{"compound": "Rb2Y2TeS3", "space_group": "P3m1", "method": "r2SCAN+rVV10 shifted to the HSE06 gap", "calculated absorption onset relative to the band gap [eV]": 0.95, "E_onset (direct absorption, α = 10/μm) [eV]": 3.01, "direct optical absorption coefficient α at λ = 589 nm [per μm]": 0.00, "ideal solar cell efficiency for a 0.5 μm thick absorber with direct absorption only [%]": 5.2}
{"compound": "C28H16N10NiS4", "space_group": "I-4, #82", "method": "r2SCAN+rVV10 shifted to the HSE06 gap", "calculated absorption onset relative to the band gap [eV]": 0.38, "E_onset (direct absorption, α = 10/μm) [eV]": 2.66, "direct optical absorption coefficient α at λ = 589 nm [per μm]": 0.00, "ideal solar cell efficiency for a 0.5 μm thick absorber with direct absorption only [%]": 11.8}
{"compound": "Cd1 Mg1 Se1 Te1", "space_group": "I212121, #24", "method": "r2SCAN+rVV10 shifted to the HSE06 gap", "calculated absorption onset relative to the band gap [eV]": 0.07, "E_onset (direct absorption, α = 10/μm) [eV]": 3.56, "direct optical absorption coefficient α at λ = 589 nm [per μm]": 0.00, "ideal solar cell efficiency for a 0.5 μm thick absorber with direct absorption only [%]": 16.8}
{"compound": "Ce3 Li4 Se8 Y1", "space_group": "R-3m, #166", "method": "r2SCAN shifted to the HSE06 gap", "calculated absorption onset relative to the band gap [eV]": 0.14, "E_onset (direct absorption, α = 10/μm) [eV]": 4.48, "direct optical absorption coefficient α at λ = 589 nm [per μm]": 0.00, "ideal solar cell efficiency for a 0.5 μm thick absorber with direct absorption only [%]": 9.8}
{"compound": "Cu3 La3 O20 Sr6 Ti3", "space_group": "Cm, #8", "method": "r2SCAN shifted to the HSE06 gap", "calculated absorption onset relative to the band gap [eV]": 0.20, "E_onset (direct absorption, α = 10/μm) [eV]": 1.90, "direct optical absorption coefficient α at λ = 589 nm [per μm]": 9.5, "ideal solar cell efficiency for a 0.5 μm thick absorber with direct absorption only [%]": 22.9}
{"compound": "CsHgHF6", "space_group": "Cm", "method": "r2SCAN shifted to the HSE06 gap", "calculated absorption onset relative to the band gap [eV]": 0.13, "E_onset (direct absorption, α = 10/μm) [eV]": 2.67, "direct optical absorption coefficient α at λ = 589 nm [per μm]": 0.72, "ideal solar cell efficiency for a 0.5 μm thick absorber with direct absorption only [%]": 13.6}
{"compound": "SrCrPa2O8", "space_group": "Cmmm", "method": "r2SCAN shifted to the HSE06 gap", "calculated absorption onset relative to the band gap [eV]": 0.48, "E_onset (direct absorption, α = 10/μm) [eV]": 2.86, "direct optical absorption coefficient α at λ = 589 nm [per μm]": 0.00, "ideal solar cell efficiency for a 0.5 μm thick absorber with direct absorption only [%]": 7.9}
{"compound": "Li2US4", "space_group": "Imma", "method": "r2SCAN shifted to the HSE06 gap+SOC", "calculated absorption onset relative to the band gap [eV]": 0.18, "E_onset (direct absorption, α = 10/μm) [eV]": 1.70, "direct optical absorption coefficient α at λ = 589 nm [per μm]": 13, "ideal solar cell efficiency for a 0.5 μm thick absorber with direct absorption only [%]": 27.8}
{"compound": "Ga1 Rh2 Sb1 Ta2", "space_group": "I-42d, #122", "method": "r2SCAN shifted to the HSE06 gap", "calculated absorption onset relative to the band gap [eV]": 0.33, "E_onset (direct absorption, α = 10/μm) [eV]": 2.26, "direct optical absorption coefficient α at λ = 589 nm [per μm]": 5.1, "ideal solar cell efficiency for a 0.5 μm thick absorber with direct absorption only [%]": 23.0}
{"compound": "Ag1 At2 Li1", "space_group": "P3m1, #156", "method": "r2SCAN shifted to the HSE06 gap+SOC", "calculated absorption onset relative to the band gap [eV]": 0.07, "E_onset (direct absorption, α = 10/μm) [eV]": 3.31, "direct optical absorption coefficient α at λ = 589 nm [per μm]": 4.5, "ideal solar cell efficiency for a 0.5 μm thick absorber with direct absorption only [%]": 28.2}
{"compound": "W3Te4Se2", "space_group": "P-6m2", "method": "r2SCAN shifted to the HSE06 gap+SOC", "calculated absorption onset relative to the band gap [eV]": 0.78, "E_onset (direct absorption, α = 10/μm) [eV]": 1.66, "direct optical absorption coefficient α at λ = 589 nm [per μm]": 22, "ideal solar cell efficiency for a 0.5 μm thick absorber with direct absorption only [%]": 6.9}
{"compound": "F1 K2 S2 V1", "space_group": "P-3m1, #164", "method": "r2SCAN shifted to the HSE06 gap", "calculated absorption onset relative to the band gap [eV]": 0.51, "E_onset (direct absorption, α = 10/μm) [eV]": 2.17, "direct optical absorption coefficient α at λ = 589 nm [per μm]": 0.00, "ideal solar cell efficiency for a 0.5 μm thick absorber with direct absorption only [%]": 13.9}
{"compound": "Au1 Sb1 Se3", "space_group": "C2/m, #12", "method": "r2SCAN+rVV10 shifted to the HSE06 gap", "calculated absorption onset relative to the band gap [eV]": 0.26, "E_onset (direct absorption, α = 10/μm) [eV]": 0.85, "direct optical absorption coefficient α at λ = 589 nm [per μm]": 33, "ideal solar cell efficiency for a 0.5 μm thick absorber with direct absorption only [%]": 12.9}
{"compound": "In1 S3 Sc1 Zn1", "space_group": "Cmcm, #63", "method": "r2SCAN shifted to the HSE06 gap", "calculated absorption onset relative to the band gap [eV]": 0.58, "E_onset (direct absorption, α = 10/μm) [eV]": 3.25, "direct optical absorption coefficient α at λ = 589 nm [per μm]": 0.00, "ideal solar cell efficiency for a 0.5 μm thick absorber with direct absorption only [%]": 8.5}
{"compound": "Ba2 S2 Te2 Zr1", "space_group": "I4/mmm, #139", "method": "r2SCAN+rVV10 shifted to the HSE06 gap", "calculated absorption onset relative to the band gap [eV]": 0.81, "E_onset (direct absorption, α = 10/μm) [eV]": 1.98, "direct optical absorption coefficient α at λ = 589 nm [per μm]": 12, "ideal solar cell efficiency for a 0.5 μm thick absorber with direct absorption only [%]": 9.1}
{"compound": "Mg2SbH", "space_group": "P21/m", "method": "r2SCAN shifted to the HSE06 gap", "calculated absorption onset relative to the band gap [eV]": 0.42, "E_onset (direct absorption, α = 10/μm) [eV]": 3.10, "direct optical absorption coefficient α at λ = 589 nm [per μm]": 0.00, "ideal solar cell efficiency for a 0.5 μm thick absorber with direct absorption only [%]": 8.7}